Calculated properties

With HSE06, we obtain for Zn on Ga's site next to Zn on Ga's site in InGaZnO4 (P2/m) (Ga and Zn ordered in rows, charge -1, spin 1/2, about Cs symmetry, nucleus: O with 1 Zn at 1.98 Å and 3 In at 2.17 Å, 2.87 Å from the atom with the most spin) a principal component of A(¹⁷O) with the smallest absolute value of 0.47 MHz, a principal component of A(¹⁷O) with the second-largest magnitude of 0.55 MHz, a ¹⁷O A-tensor eigenvalue of largest magnitude of -17.2 MHz and a core-polarization contribution to the ¹⁷O isotropic hyperfine coupling constant of 4.88 MHz. With HSE06, we obtain for substitutional N on the O site complexed with the Zn vacancy (NO–VZn) in B4 ZnO (charge -2, spin 1/2, about Cs symmetry, nucleus: O with 4 Zn at 1.95 to 1.99 Å, 3.26 Å from the atom with the most spin, mean of 2 alike) a principal component of A(¹⁷O) with the smallest absolute value of 2.11 MHz, a principal component of A(¹⁷O) with the second-largest magnitude of 2.53 MHz, a ¹⁷O A-tensor eigenvalue of largest magnitude of 2.62 MHz and a core-polarization contribution to the ¹⁷O isotropic hyperfine coupling constant of -0.13 MHz. Calculations on substitutional Ni on the Hf site (NiHf) in monoclinic HfO2 (charge -1, spin 1/2, about C1 symmetry, nucleus: O with 3 Hf at 2.09 to 2.20 Å and 1 Ni at 2.16 Å, 2.16 Å from the atom with the most spin) with HSE06 (remark: the ground state is unsure) yield a principal component of A(¹⁷O) with the smallest absolute value of -35.1 MHz, a principal component of A(¹⁷O) with the second-largest magnitude of -35.2 MHz, a ¹⁷O A-tensor eigenvalue of largest magnitude of -64.9 MHz and a core-polarization contribution to the ¹⁷O isotropic hyperfine coupling constant of 7.17 MHz. With HSE06, we obtain for a nitrogen–silicon divacancy (VN–VSi) in orthorhombic Si2N2O (Cmc21) (charge 0, spin 1/2, about C1 symmetry, nucleus: O with 2 Si at 1.62 to 1.63 Å, 2.67 Å from the atom with the most spin) a principal component of A(¹⁷O) with the smallest absolute value of 0.55 MHz, a principal component of A(¹⁷O) with the second-largest magnitude of 0.59 MHz, a ¹⁷O A-tensor eigenvalue of largest magnitude of -18.6 MHz and a core-polarization contribution to the ¹⁷O isotropic hyperfine coupling constant of 5.01 MHz. With HSE06, we obtain for Ga on Hf's site in HfZrO4 (Pc) (polar orthorhombic phase, Hf and Zr in alternate (001) planes, charge -2, spin 1/2, about C1 symmetry, nucleus: O with 1 Ga at 1.96 Å, 1 Hf at 2.07 Å and 1 Zr at 2.09 Å, 1.96 Å from the atom with the most spin) (remark: this charge is never the stable one) a principal component of A(¹⁷O) with the smallest absolute value of -83.4 MHz, a principal component of A(¹⁷O) with the second-largest magnitude of -83.8 MHz, a ¹⁷O A-tensor eigenvalue of largest magnitude of -112 MHz and a core-polarization contribution to the ¹⁷O isotropic hyperfine coupling constant of 6.30 MHz. Calculations on the O vacancy (VO) in alpha-quartz SiO2 (charge +1, spin 1/2, about C1 symmetry, nucleus: O with 2 Si at 1.61 to 1.62 Å, 3.47 Å from the atom with the most spin) with HSE06 (remark: this charge is never the stable one) yield a principal component of A(¹⁷O) with the smallest absolute value of -2.47 MHz, a principal component of A(¹⁷O) with the second-largest magnitude of -2.49 MHz, a ¹⁷O A-tensor eigenvalue of largest magnitude of -3.56 MHz and a core-polarization contribution to the ¹⁷O isotropic hyperfine coupling constant of 0.14 MHz. With HSE06, we obtain for substitutional Al on the Ti site (AlTi) in tetragonal SrTiO3 (charge 0, spin 1/2, about C1 symmetry, nucleus: O with 1 Al at 1.92 Å, 1 Ti at 2.16 Å and 3 Sr at 2.75 to 2.81 Å, with the most spin) (remark: this charge is never the stable one; some of the distortion may be the host's own) a principal component of A(¹⁷O) with the smallest absolute value of 67.8 MHz, a principal component of A(¹⁷O) with the second-largest magnitude of 68.0 MHz, a ¹⁷O A-tensor eigenvalue of largest magnitude of -257 MHz and a core-polarization contribution to the ¹⁷O isotropic hyperfine coupling constant of 92.5 MHz. With HSE06, we obtain for substitutional N on the O site (NO) in alpha-quartz GeO2 (P3121) (charge 0, spin 1/2, about C1 symmetry, nucleus: O with 2 Ge at 1.74 to 1.75 Å, 2.89 Å from the atom with the most spin) a principal component of A(¹⁷O) with the smallest absolute value of -1.85 MHz, a principal component of A(¹⁷O) with the second-largest magnitude of -2.01 MHz, a ¹⁷O A-tensor eigenvalue of largest magnitude of -13.6 MHz and a core-polarization contribution to the ¹⁷O isotropic hyperfine coupling constant of 2.93 MHz. With HSE06, we obtain for an oxygen divacancy (VO–VO) in hexagonal La2O3 (charge +1, spin 1/2, on the O site with 6 La at a mean 2.73 Å and the O site with 4 La at a mean 2.39 Å, about Cs symmetry, nucleus: O with 6 La at 2.59 to 2.82 Å, 2.59 Å from the atom with the most spin) a principal component of A(¹⁷O) with the smallest absolute value of -4.70 MHz, a principal component of A(¹⁷O) with the second-largest magnitude of -4.71 MHz, a ¹⁷O A-tensor eigenvalue of largest magnitude of -7.70 MHz and a core-polarization contribution to the ¹⁷O isotropic hyperfine coupling constant of 0.71 MHz. Calculations on C on Al's site next to a vacancy of Al in α-Al2O3 (R-3c) (charge +3, spin 5/2, about C1 symmetry, nucleus: O with 4 Al at 1.87 to 1.98 Å, 4.9 Å from the atom with the most spin, mean of 2 alike) with HSE06 yield a principal component of A(¹⁷O) with the smallest absolute value of -0.47 MHz, a principal component of A(¹⁷O) with the second-largest magnitude of -0.72 MHz, a ¹⁷O A-tensor eigenvalue of largest magnitude of -15.5 MHz and a core-polarization contribution to the ¹⁷O isotropic hyperfine coupling constant of 4.14 MHz. With HSE06, we obtain for substitutional Cu on the Zr site (CuZr) in m-ZrO2 (charge +2, spin 3/2, about C1 symmetry, nucleus: O with 3 Zr at 2.19 to 2.27 Å, 6.23 Å from the atom with the most spin) (remark: a lower, rearranged state exists; the ground state is unsure) a principal component of A(¹⁷O) with the smallest absolute value of 25.3 MHz, a principal component of A(¹⁷O) with the second-largest magnitude of 25.4 MHz, a ¹⁷O A-tensor eigenvalue of largest magnitude of -96.6 MHz and a core-polarization contribution to the ¹⁷O isotropic hyperfine coupling constant of 34.6 MHz. With HSE06, we obtain for substitutional Cu on the Ti site (CuTi) in rutile TiO2 (charge 0, spin 3/2, about C1 symmetry, nucleus: O with 2 Ti at 1.88 to 1.93 Å and 1 Cu at 1.99 Å, 1.99 Å from the atom with the most spin, mean of 3 alike) (remark: a lower, rearranged state exists) a principal component of A(¹⁷O) with the smallest absolute value of -9.11 MHz, a principal component of A(¹⁷O) with the second-largest magnitude of -9.73 MHz, a ¹⁷O A-tensor eigenvalue of largest magnitude of -34.3 MHz and a core-polarization contribution to the ¹⁷O isotropic hyperfine coupling constant of 6.96 MHz. With HSE06, we obtain for substitutional Zn on the In site (ZnIn) in bixbyite In2O3 (charge +1, spin 1, on the In site with 6 O at a mean 2.19 Å, about C2 symmetry, nucleus: O with 4 In at 2.14 to 2.29 Å, 2.66 Å from the atom with the most spin, mean of 2 alike) (remark: a lower, rearranged state exists) a principal component of A(¹⁷O) with the smallest absolute value of 1.71 MHz, a principal component of A(¹⁷O) with the second-largest magnitude of 1.90 MHz, a ¹⁷O A-tensor eigenvalue of largest magnitude of -23.5 MHz and a core-polarization contribution to the ¹⁷O isotropic hyperfine coupling constant of 7.28 MHz. With HSE06, we obtain for a Si-on-Hf antisite (SiHf) in zircon-type HfSiO4 (charge -1, spin 1/2, about C1 symmetry, nucleus: O with 1 Si at 1.59 Å and 1 Hf at 2.08 Å, 2.7 Å from the atom with the most spin) a principal component of A(¹⁷O) with the smallest absolute value of -50.5 MHz, a principal component of A(¹⁷O) with the second-largest magnitude of -50.6 MHz, a ¹⁷O A-tensor eigenvalue of largest magnitude of -65.6 MHz and a core-polarization contribution to the ¹⁷O isotropic hyperfine coupling constant of 3.10 MHz. With HSE06, we obtain for substitutional Cr on the Ga site (CrGa) in beta-Ga2O3 (C2/m) (charge +2, spin 1/2, on the Ga site with 4 O at a mean 1.84 Å, about Cs symmetry, nucleus: O with 1 Cr at 1.67 Å and 2 Ga at 2.14 to 2.15 Å, 1.67 Å from the atom with the most spin) a principal component of A(¹⁷O) with the smallest absolute value of 8.34 MHz, a principal component of A(¹⁷O) with the second-largest magnitude of 9.04 MHz, a ¹⁷O A-tensor eigenvalue of largest magnitude of -22.8 MHz and a core-polarization contribution to the ¹⁷O isotropic hyperfine coupling constant of -0.67 MHz. With HSE06, we obtain for substitutional P on the O site (PO) in rocksalt MgO (charge 0, spin 1/2, about D3d symmetry, nucleus: O with 6 Mg at 2.09 to 2.18 Å, 3.01 Å from the atom with the most spin, mean of 6 alike) a principal component of A(¹⁷O) with the smallest absolute value of -10.7 MHz, a principal component of A(¹⁷O) with the second-largest magnitude of -10.8 MHz, a ¹⁷O A-tensor eigenvalue of largest magnitude of -30.9 MHz and a core-polarization contribution to the ¹⁷O isotropic hyperfine coupling constant of 5.35 MHz.